[LDA on r2SCAN+rVV10 geometries] free-standing (-111) slab of monoclinic (P21/c) HfO2 with 6 cation layers, 1 substitutional Ca (Hf site, second cation layer) and 1 V_O per 44 Å² supercell, clean slab (remark: not checked against measurements; includes a move of the O vacancy to the surface): solution energy (taking up rock-salt CaO and giving off monoclinic HfO2) = 0.557 eV per Ca, change on doping in the vacuum-level step (face near the dopants minus far face) = -0.69 eV
[LDA on r2SCAN+rVV10 geometries] isolated slab with 6 metal-atom layers built from bulk ferroelectric Pca21 ZrO2 in the (001) orientation, polar c axis, 1×2 cell, 2 OH⁻ on the P+ face and 2 H⁺ on the P− face, 1 Ca_Zr + 1 V_O per 53 Å² cell, Ca in the outermost cation layer of the P+ face (remark: not checked against measurements; the doped film is only metastable): solution energy (taking up rock-salt CaO and giving off monoclinic ZrO2) = -0.463 eV per Ca